DFT results

r²SCAN on HSE06 geometries gives Al-site Nb (NbAl) in α-Al₂O₃ (charge -1, spin 3/2, about C3 symmetry, nucleus: Al with 6 O at 1.87 to 1.98 Å, 2.68 Å from the atom with the most spin) (remark: the isotropic part lacks core polarization) an isotropic ²⁷Al hyperfine coupling a of -3.13 MHz and an axial ²⁷Al hyperfine coupling b (A∥ = a + 2b) of 1.03 MHz.
r²SCAN on HSE06 geometries gives Al-site vanadium in wurtzite AlN (P6₃mc, No. 186) (charge -1, spin 3/2, about C1 symmetry, nucleus: Al with 4 N at 1.84 to 1.90 Å, 3.13 Å from the atom with the most spin) (remark: the isotropic part lacks core polarization) an isotropic ²⁷Al hyperfine coupling a of 8.47 MHz and an axial ²⁷Al hyperfine coupling b (A∥ = a + 2b) of 0.64 MHz.